Simulation summary

With a mean-field microkinetic model on r2SCAN+rVV10//rev-vdW-DF2 (worse than guessing on published processes), we obtain for thermal ALD of TiSi2 on Si/Ti-terminated C54-TiSi2(131) (axes a < b < c) from TiCpCl3, then SiCl4, then H2 (doses: 10 Pa for 2 s then 100 Pa for 10 s then 100 Pa for 10 s, with 5 s purges) (remark: this model missed its lab check; the model has no sink for the precursor's carbon, so any that stays limits growth; some by-products' volatility is assumed; no growth of TiSi2, with solid SiC favoured; that may be false, as this functional puts deposition too far uphill) a net growth per cycle (GPC) of Si at 400 °C of 0.037 atoms/nm² and a net growth per cycle (GPC) of Ti at 400 °C of 0.019 atoms/nm². Calculations on Ti₅Si₃-on-Ti₅Si₃(0001) thermal ALD (Si/Ti-terminated starting surface, TiI₄ pulse, then SiHCl₃ pulse, then H₂ pulse) (doses: 10 Pa for 2 s then 100 Pa for 10 s then 100 Pa for 10 s, with 5 s purges) with a mean-field microkinetic model on rev-vdW-DF2 (worse than guessing on published processes) (remark: this model missed its lab check; some by-products' volatility is assumed; no growth of Ti5Si3, with solid TiCl3 favoured; that may be false, as this functional puts deposition too far uphill) yield a net growth per cycle (GPC) of Si at 100 °C of 0.00 atoms/nm² and a net growth per cycle (GPC) of Ti at 100 °C of 0.00 atoms/nm². With a mean-field microkinetic model on rev-vdW-DF2 (worse than guessing on published processes), we obtain for thermal ALD of TiSi on Si-terminated TiSi(210) (axes b < c < a) from Ti(N(CH3)2)3Cp, then SiCl4, then H2 (doses: 10 Pa for 2 s then 100 Pa for 10 s then 100 Pa for 10 s, with 5 s purges) (remark: this model missed its lab check; the model has no sink for the precursor's carbon, so any that stays limits growth; some by-products' volatility is assumed; no growth of TiSi, with solid TiN favoured; that may be false, as this functional puts deposition too far uphill; not yet steady) a net growth per cycle (GPC) of Si at 300 °C of 0.045 atoms/nm² and a net growth per cycle (GPC) of Ti at 300 °C of 0.023 atoms/nm².